Simulation summary

Q: What does transition-state theory on optB88-vdW//r²SCAN+rVV10 (no better than guessing on published processes) give for the initial uptake of MoOCl4 after the inhibitor ethanol (100 Pa; a layer with a one-molecule gap in each cell wherever it stays) on bare TiN(100) versus amorphous SiO2 with 4.1 OH per nm² (precursor at 10 Pa) (remark: r2SCAN+rVV10 missed its lab check on sticking probabilities; first steps on ideal surfaces, not a film's selectivity; one patch of a glass that a learned potential made; the slab has a lower form; this approach missed its lab check on selectivity; uptake on TiN(100) is rough)?
A: The log10 of the uptake rate on TiN(100) over that on SiO2 at 250 °C is 1.1.